First-principles data

orthorhombic Cd4S3Se [Pmm2, No. 25], v(Se)[0], calculated in a cell of 32 atoms by PBE -> calculated largest gap near E_F 1.176 eV, calculated gap between the highest occupied and lowest unoccupied levels 1.176 eV
orthorhombic Ta2NbSi6 [C222, No. 21], v(Nb)[0], calculated in a cell of 36 atoms by PBE -> electronic DOS in a window of about ±0.4 eV centered on the Fermi energy 0.311 states/eV per atom
LaY2LuO6 [P3m1], (11-20) surface, 5.5 Å film by PBEsol -> average nearest-neighbour interatomic distance 2.167 Å, slab thickness between the outermost nuclei 4.460 Å, minimum nearest-neighbour distance 2.045 Å
rhombohedral Sc3InN4 [R-3m, No. 166], (11-20) surface plane, 4.9 Å slab by PBE -> average nearest-neighbour interatomic distance 2.191 Å, slab thickness between the outermost nuclei 3.513 Å, minimum nearest-neighbour distance 2.102 Å
monoclinic Pt2GeSi [Pm, No. 6], Pd(Pt) (site 2 of 8), site fraction 1/16 by PBEsol -> electronic DOS in a window of about ±0.4 eV centered on the Fermi energy 0.261 states/eV per atom
rhombohedral In2CTe [R3m, No. 160], (11-20) surface plane, 7.9 Å slab by PBEsol -> ionisation energy 4.9 eV
orthorhombic WMoSi4 [Cmmm, No. 65], (010) surface plane, 11.8 Å slab by PBE -> γ_surf 2.4 J/m2
tetragonal CoCuAl2 [P4/mmm, No. 123], Cu(Co)[0], calculated in a cell of 32 atoms by LDA (remark: doubtful) -> net μ_spin per cell 0.018 μ_B
tetragonal WMoO6 [P4mm, No. 99], v(O)[0] (next to 1 W), calculated in a cell of 32 atoms by BLYP -> net μ_spin per cell 0.001 μ_B, maximum spin magnetic moment on a single atom 0.000 μ_B
orthorhombic BaSrZr2O6 [Pmm2, No. 25] by PBEsol -> ΔE_f -3.4 eV atom⁻¹
tetragonal CsRb5O2Br2 [I4/mmm, No. 139] by MACE-MPA-0 (machine-learned potential) (remark: doubtful: the cell and its end members may not have kept one structure) -> alloy formation enthalpy from the Pm-3m parent compounds Rb3OBr and Cs3OBr 3.194 meV/atom
SnGeS2 [Pmc21], sheet, 2 layers by LDA -> average electron effective mass 0.57 mₑ